Simulation summary

Q: What does DFT (r2SCAN) give for Al2NP (P3m1) (-0.8% isotropic strain within the (11-20) plane)?
A: The lowest optical phonon frequency at Γ (imaginary shown as negative) is 158.9 cm-1.